Computed values

| compound | symmetry | functional | formation energy [eV/atom] |
|---|---|---|---|
| orthorhombic Lu₂CuMnO₅ | Pmn2₁ | r2SCAN | -2.81 |